Within r2SCAN+rVV10, a free-standing (010) film of 6 cation layers cut from polar orthorhombic (Pca21) HfO2 (polar axis c, with 1 HF taken up on each face per 26 Å² cell) (remark: not checked against measurements; the bare film is only metastable; sensitive to the arrangement of H) is found to have a Δ(E_vac − E_VBM) relative to the bare film (bulk VBM, mean of the two faces) of 0.44 eV.